First-principles data

Calculations on the neutral Rb vacancy (VRb) (11-fold site) in Rb₄CuSi₂O₇ (space group No. 2) (periodic cell with 28 atoms) with HSE06 hybrid DFT yield a calculated gap between filled and empty levels of 0.108 eV, a net spin moment of the cell of 1 μB and a largest spin moment on one atom of 0.684 μB.

With DFT (PBEsol), we obtain for the neutral Se vacancy (VSe) in PbSnSSe (space group No. 10) (periodic cell with 32 atoms) a calculated gap between filled and empty levels of 0.000 eV.

Calculations on Ge substituting for Te in NiAs-type MgTe (space group P63/mmc) (6.25% Ge) with DFT (PBEsol) (remark: doubtful: the moment doesn't fit the electron count, so bands are partly filled on this k-mesh) yield a calculated gap between filled and empty levels of 0.000 eV.

Calculations on a neutral H interstitial in AgVF6 (space group C2/m) (32-atom cell) with DD-RSH-CAM yield a calculated gap between filled and empty levels of 3.262 eV, a net spin moment of the cell of 1 μB and a largest spin moment on one atom of 0.825 μB.

Calculations on ordered InAs₀.₅Sb₀.₅ (space group No. 26) with DFT-LDA yield a calculated gap between filled and empty levels of 0.000 eV.

Calculations on a neutral Ga antisite on the P site (GaP) (site 2 of 2) in InGa₃P₂Sb₂ (space group No. 160) (periodic cell with 32 atoms) with HSE06 hybrid DFT yield a calculated gap between filled and empty levels of 0.000 eV.

With HISS, we obtain for Li₅CuO₄ (space group No. 12) a calculated gap between filled and empty levels of 3.356 eV.

Calculations on a neutral Ge antisite on the Cd site (GeCd) in Ag₂CdGeTe₄ (space group No. 82) (periodic cell with 32 atoms) with B1WC yield a calculated gap between filled and empty levels of 0.700 eV.

Calculations on the neutral I vacancy (VI) in Cd₄AsSe₂I (space group No. 121) (periodic cell with 32 atoms) with WC yield a calculated gap between filled and empty levels of 0.000 eV.

Calculations on HfVO4 (space group P2/c) with HSE06 hybrid DFT yield a calculated gap between filled and empty levels of 2.494 eV and a largest spin moment on one atom of 0.984 μB.

Calculations on the neutral Mn vacancy (VMn) in Mn₂RuC₆N₆ (space group No. 162) (periodic cell with 30 atoms) with GW (G0W0 from HSE06) yield a calculated gap between filled and empty levels of 3.183 eV.

Calculations on Fe substituting for S in GaS (space group R-3m) (1 in 26) with rVV10 yield a calculated gap between filled and empty levels of 0.305 eV.

With HSE06 hybrid DFT, we obtain for a Zn-on-Al substitution (ZnAl) in Sr₃Al₂Ge₄ (space group No. 12) (1-in-6 replacement) a calculated gap between filled and empty levels of 0.000 eV.

Calculations on a Ge-on-Al substitution (GeAl) (next to 1 As and 3 Sb) in InAl₃AsSb₃ (space group No. 38) (1-in-12 replacement) with DFT (PBEsol) yield a calculated gap between filled and empty levels of 0.000 eV.

With BEEF-vdW, we obtain for a W-on-Ge substitution (WGe) in GeCu₂O₄ (space group No. 70) (1-in-4 replacement) a calculated gap between filled and empty levels of 0.000 eV.

Calculations on a Ti-on-Zn substitution (TiZn) in chalcopyrite ZnGeAs₂ (1-in-8 replacement) with DD-PBE0 (remark: doubtful: the moment doesn't fit the electron count, so bands are partly filled on this k-mesh) yield a calculated gap between filled and empty levels of 0.000 eV, a net spin moment of the cell of 1.75 μB and a largest spin moment on one atom of 1.122 μB.

With r2SCAN0, we obtain for CaMnF₅ (space group No. 15) (remark: not the ground state) a calculated gap between filled and empty levels of 4.281 eV and a largest spin moment on one atom of 3.784 μB.

With HSE06 hybrid DFT, we obtain for a K-on-Nb substitution (KNb) in rhombohedral LiNbO₃ (space group No. 161) (12.5% K substitution) a calculated gap between filled and empty levels of 0.000 eV, a net spin moment of the cell of 4 μB and a largest spin moment on one atom of 0.764 μB.

With DFT (PBEsol), we obtain for Pb₂Sn₂S₃Se (space group No. 6) a calculated gap between filled and empty levels of 0.027 eV.

Calculations on the neutral Sb vacancy (VSb) (next to 1 Ga and 3 In) in ordered In₀.₆Ga₀.₄Sb (space group No. 8) (periodic cell with 30 atoms) with r2SCAN+rVV10 yield a calculated gap between filled and empty levels of 0.000 eV.

With DFT (PBEsol), we obtain for Sn₂Pb₁₉S₁₅Se₆ (space group No. 8) (dopants on mutually distant sites) a calculated gap between filled and empty levels of 0.045 eV.

With CAM-B3LYP, we obtain for a neutral Cu interstitial (Cuᵢ) in NaSr₃RuO₆ (space group No. 167) (periodic cell with 44 atoms) (remark: not the ground state) a calculated gap between filled and empty levels of 3.494 eV, a net spin moment of the cell of 11 μB and a largest spin moment on one atom of 1.889 μB.

Calculations on a neutral P vacancy (site 1 of 2) in Rb2P3 (space group Fmmm) (30-atom cell) with DD-r2SCANH yield a calculated gap between filled and empty levels of 1.382 eV, a net spin moment of the cell of 1 μB and a largest spin moment on one atom of 0.161 μB.

Calculations on Tl₂InTiCl₆ (space group No. 148) with HSE12 yield a calculated gap between filled and empty levels of 3.307 eV and a largest spin moment on one atom of 0.885 μB.

With DFT-LDA, we obtain for a Br-on-P substitution (BrP) in chalcopyrite CdSnP₂ (space group No. 122) (1-in-16 replacement) a calculated gap between filled and empty levels of 0.185 eV.

With DFT (PBEsol), we obtain for a vanadium-on-Cu substitution (site 2 of 2) in kesterite-type Cu₂ZnGeTe₄ (1-in-8 replacement) (remark: doubtful: the moment doesn't fit the electron count, so bands are partly filled on this k-mesh) a calculated gap between filled and empty levels of 0.000 eV.

Calculations on a neutral Ta-on-Nb antisite (site 2 of 4) in Ta3Nb5P8 (space group Amm2) (32-atom cell) with BEEF-vdW yield a calculated gap between filled and empty levels of 0.000 eV.

Calculations on a Ga-on-Cd substitution (GaCd) (site 5 of 6) in Cd₆Se₅Te (space group No. 6) (1-in-12 replacement) with DFT-LDA yield a calculated gap between filled and empty levels of 0.000 eV.

With DFT-LDA, we obtain for P substituting for S (site 2 of 3) in Pb8S7Se (space group Cmmm) (1 in 14) a calculated gap between filled and empty levels of 0.000 eV.

Calculations on a Pb-on-Ti substitution (PbTi) in CaTiF₅ (space group No. 15) (16.7% Pb substitution) with HISS yield a calculated gap between filled and empty levels of 2.984 eV, a net spin moment of the cell of 4 μB and a largest spin moment on one atom of 0.774 μB.

With DFT (PBEsol), we obtain for a P-on-Sb substitution (PSb) in GaSb (1-in-16 replacement) a calculated gap between filled and empty levels of 0.043 eV.

With DD-r2SCANH, we obtain for a Bi-on-Se substitution (BiSe) in KAcSeTe (space group No. 160) (1-in-7 replacement) a calculated gap between filled and empty levels of 1.369 eV, a net spin moment of the cell of 1 μB and a largest spin moment on one atom of 0.355 μB.